First-principles data

Calculations on neutral antisite Ge on the Hf sublattice (Ge$_{Hf}$) in GeHfO$_{4}$ (space group P6$_{3}$mc, #186) (cell size N$_{atoms}$ = 36) with HSE06@PBE yield a calculated largest eigenvalue gap in the neighborhood of the Fermi level of 5.877 eV and a calculated HOMO-LUMO energy gap ΔE$_{HL}$ of 5.877 eV.
With PET-MAD-S 1.6 (machine-learned potential), we obtain for neutral antisite Te on the Ta sublattice (Te$_{Ta}$) in Se$_{2}$TaTe$_{2}$Zr (space group P2/m, #10) (24-atom supercell, elemental reference states) a formation energy of 2.85 eV.
Calculations on O substituting for C (O$_{C}$) in AlC$_{2}$Ta$_{3}$ (space group P6$_{3}$/mmc, #194) (1/16 substitution) with r²SCAN yield an electronic DOS in a window of about ±0.4 eV centered on the Fermi energy of 0.220 states/eV per atom.
Calculations on the wurtzite AlP(10$\bar{1}$0) surface (space group P6$_{3}$mc, #186) (6.7 Å thick film) with PBEsol yield a conduction band minimum below the vacuum level of 4.03 eV.
Calculations on a thin film exposing the (0001) face of Mg$_{3}$Sn (thickness ≈ 10 Å) with LDA yield a work function Φ of 3.81 eV.
Calculations on AlMgO$_{6}$SrTa (space group F$\bar{4}$3m, #216) with MACE-MPA-0 (machine-learned potential) (remark: doubtful: the cell and its end members may not have kept one structure) yield an energy of mixing ΔE$_{mix}$ (reference states: Sr$_{2}$AlTaO$_{6}$ and Mg$_{2}$AlTaO$_{6}$, both in space group Fm$\bar{3}$m) of 12.29 meV per atom.
With PET-OMAD-S (machine-learned potential), we obtain for the 2H-GeSi(11$\bar{2}$0) surface (7.9 Å thick hydrogen-passivated film) a surface energy referenced to the bulk and molecular H$_{2}$ of 0.228 J m⁻².
With LDA, we obtain for Ga substituting for Si (site 1 of 2) in CoPtGeSi (space group Pm) (12.5% Ga) an electronic DOS in a window of about ±0.4 eV centered on the Fermi energy of 0.364 states/eV per atom.
Calculations on Hg substituting for Tl (Hg$_{Tl}$) (next to 3 Se and 1 Tl) in Ga$_{2}$Se$_{3}$TeTl$_{2}$ (space group P3m1, #156) (1/8 substitution) with PBE+D3(BJ) yield a calculated HOMO-LUMO energy gap ΔE$_{HL}$ of 0.000 eV.
Calculations on Sb substituting for V in VNbCN (space group R3m) (25% Sb) with r²SCAN yield an electronic DOS in a window of about ±0.4 eV centered on the Fermi energy of 0.405 states/eV per atom.
With PBE, we obtain for the NbSi$_{4}$Ti(010) surface (space group Amm2, #38) (5.3 Å thick film) (remark: doubtful: it includes the strain energy of another functional's geometry) a specific surface energy of 1.96 J m⁻².
Calculations on IrO$_{4}$Ti (space group P$\bar{4}$2$_{1}$m, #113) with r²SCAN yield a cell length a of 4.603 Å and a cell length c of 6.042 Å.
With PET-OMAD-S (machine-learned potential), we obtain for the chalcopyrite AlCuSe$_{2}$(110) surface (4.0 Å thick film) a specific surface energy of 0.38 J m⁻².
With PBEsol, we obtain for neutral antisite Mo on the As sublattice (Mo$_{As}$) (6-fold site) in AsMoP (space group Cm, #8) (cell size N$_{atoms}$ = 36) an average outward displacement of the defect's nearest neighbors of 0.000 Å and a greatest distance moved by any host atom of 0.090 Å.
With HSE06@PBE, we obtain for a nanosheet of I$_{6}$PbSn (space group R3, #146) (1L) a calculated energy band gap of 1.52 eV.
With HSE06@PBE, we obtain for the t-HfO$_{2}$(100) surface (3.6 Å thick film) a VBM depth below vacuum of 7.25 eV.
With MACE-MPA-0 (machine-learned potential), we obtain for TiW$_{12}$Zr (space group Cmmm, #65) a ΔE$_{f}$ of 0.01 eV per atom.
Calculations on RhRu$_{2}$ (space group Cmcm, #63) with WC yield an electronic DOS in a window of about ±0.2 eV centered on the Fermi energy of 0.822 states/eV per atom.
Calculations on Hf3ZrS8 (space group P1) with PBE yield a CBM effective mass of 0.63 m0.
With PBE, we obtain for Ag$_{4}$Na$_{4}$SSe$_{2}$Te (space group I4mm, #107) an energy of mixing ΔE$_{mix}$ (reference states: Na$_{2}$Ag$_{2}$SeTe and Na$_{2}$Ag$_{2}$SeS, both in space group P4mm) of 6.629 meV per atom.
Calculations on a neutral Se vacancy in Mo2S3Se (space group Pm) (36-atom cell, from the pure elements) with PET-OMAD-S+D3(BJ) (machine-learned potential) yield a formation energy of 2.76 eV.
With MACE-MPA-0 (machine-learned potential), we obtain for a neutral O vacancy (V$_{O}$) (site 2 of 3) in Ir$_{3}$O$_{8}$Ru (space group Cmmm, #65) (24-atom supercell, elemental reference states) a formation energy of 3.79 eV.
Calculations on a nanosheet of SSeV (space group P6$_{3}$mc, #186) (2L) with LDA yield an electronic DOS in a window of about ±0.2 eV centered on the Fermi energy of 0.822 states/eV per atom.
With PET-OMat-S (machine-learned potential), we obtain for CuNiSi (space group F$\bar{4}$3m, #216) a min. optical phonon freq. at Γ (imag. as negative) of 219.2 cm-1.